Computed values

| compound | space group | case | functional | remark | result |
|---|---|---|---|---|---|
| FeV3S4Cl4 | #9 | - | a test of r2SCAN+rVV10's magnetic order (no splitting calculated) | not an altermagnet, but too close in energy to one to be ranked | average altermagnetic spin splitting (HSE06) 0.000 eV |
| CdZn2S3 | Cc | (101) surface | r²SCAN | - | specific surface energy 0.51 J/m² |